DFT results

| Compound | Case | Theory | Remark | Result |
|---|---|---|---|---|
| bare Cu(100) surface | ordered monolayer of the thiol C4H10S (R-SH → RS* + ½ H2, R = butyl), 5.26 molecules per nm², 2 per cell | rev-vdW-DF2 | without the metal adatoms that real thiolates bind | number of gauche defects in the tails 0 per cell; mean number of surface anchoring bonds 4 per molecule; avg. bond length, adsorbate S to substrate Cu 2.38 Å |
| bare anatase TiO2(101) | ordered monolayer of the alcohol C18H38O (R-OH → RO* + H*, R = octadecyl, H* on a surface anion), 5.17 molecules per nm², 2 per cell | rev-vdW-DF2 | protons moved, so the layer isn't quite the equation's product | number of gauche defects in the tails 0 per cell; mean number of surface anchoring bonds 1 per molecule; avg. bond length, adsorbate O to substrate Ti 2.07 Å |
| bare (001)-oriented monoclinic HfO2 surface | ordered monolayer of the carboxylic acid C13H26O2 (R-COOH → RCOO* + H*, R = dodecyl, H* on a surface anion), 2.53 molecules per nm², 2 per cell | rev-vdW-DF2 | includes a rearrangement of the surface | number of gauche defects in the tails 0 per cell; mean number of surface anchoring bonds 2 per molecule; avg. bond length, adsorbate O to substrate Hf 2.17 Å |
| bare Co(0001) surface | ordered monolayer of the phosphonic acid C4H11O3P (R-PO(OH)2 → RPO3H* + ½ H2, R = butyl), 4.76 molecules per nm², 1 per cell | rev-vdW-DF2 | - | number of gauche defects in the tails 0 per cell; mean number of surface anchoring bonds 3 per molecule; avg. bond length, adsorbate O to substrate Co 2.13 Å |
| bare Mo(110) surface | ordered monolayer of the carboxylic acid C13H26O2 (R-COOH → RCOO* + ½ H2, R = dodecyl), 3.58 molecules per nm², 1 per cell | rev-vdW-DF2 | a carboxylate has bent over, and binds through its carbon too | number of gauche defects in the tails 0 per cell; mean number of surface anchoring bonds 6 per molecule; avg. bond length, adsorbate O to substrate Mo 2.17 Å; avg. bond length, adsorbate C to substrate Mo 2.40 Å |
| bare W(110) surface | ordered monolayer of the phosphonic acid C12H24F3O3P (R-PO(OH)2 → RPO3H* + ½ H2, R = 12,12,12-trifluorododecyl), 4.04 molecules per nm², 2 per cell | rev-vdW-DF2 | - | number of gauche defects in the tails 0 per cell; mean number of surface anchoring bonds 3 per molecule; avg. bond length, adsorbate O to substrate W 2.29 Å |
| bare Ru(0001) surface | ordered monolayer of the thiol C8H18S (R-SH → RS* + ½ H2, R = octyl), 5.29 molecules per nm², 1 per cell | rev-vdW-DF2 | - | number of gauche defects in the tails 0 per cell; mean number of surface anchoring bonds 3 per molecule; avg. bond length, adsorbate S to substrate Ru 2.34 Å |
| bare wurtzite ZnO(10-10) | ordered monolayer of the thiol C18H38S (R-SH → RS* + H*, R = octadecyl, H* on a surface anion), 2.98 molecules per nm², 1 per cell | rev-vdW-DF2 | - | number of gauche defects in the tails 0 per cell; mean number of surface anchoring bonds 2 per molecule; avg. bond length, adsorbate S to substrate Zn 2.42 Å |
| bare Ta(110) | ordered monolayer of the phosphonic acid C10H6F17O3P (R-PO(OH)2 → RPO3H* + ½ H2, R = 1H,1H,2H,2H-perfluorodecyl), 3.72 molecules per nm², 2 per cell | rev-vdW-DF2 | - | number of gauche defects in the tails 1 per cell; mean number of surface anchoring bonds 2.5 per molecule; avg. bond length, adsorbate O to substrate Ta 2.24 Å |
| unfunctionalized Cu2O(111) | ordered monolayer of the sulfonic acid C10H5F17O3S (R-SO3H → RSO3* + H*, R = 1H,1H,2H,2H-perfluorodecyl, H* on a surface anion), 3.23 molecules per nm², 1 per cell | rev-vdW-DF2 | a non-stoichiometric surface may be more stable; includes a rearrangement of the surface | number of gauche defects in the tails 0 per cell; mean number of surface anchoring bonds 1 per molecule; length of the bond between the molecule's oxygen atom and the surface copper atom 1.87 Å |